First-principles data

r²SCAN gives Cu at an interstitial site (Cu_i) in ordered In0.25Al0.75As [P-43m, #215] (alloy with an ordered atomic arrangement) a copper Bader net charge at a total defect charge of +1 of 0.20 e, a copper Bader net charge at a total defect charge of 0 of -0.35 e and a copper Bader net charge at a total defect charge of -1 of -0.67 e.

r2SCAN+rVV10 gives a top Cu atom (originally bonded to 3 Cl) carrying 1 TMEDA (TMEDA = tetramethylethylenediamine) on (110)-oriented CuCl surface (1.60 nm² surface cell) (remark: the whole slab distorted, so it may not be the real surface) a Cu Bader charge of 0.61 e, a total ligand charge by Bader partitioning of 0.16 e, a Δz(Cu), outward positive of 1.56 Å, a d_min(Cu–surface) of 2.31 Å and a remaining back-bond count of the Cu atom to the surface of 2.